With RPBE//rev-vdW-DF2, we obtain for the reaction MoH2Cp2* → MoHCp2* + H* on Mo(321) (remark: an adsorbate's ring lies on the surface, and has nearly left its metal; the barrier may be too low, as DFT didn't follow the whole path; it probably has a faster way to split) an E_TS − E_IS, with the adsorbed reactant as initial state of 0.10 eV.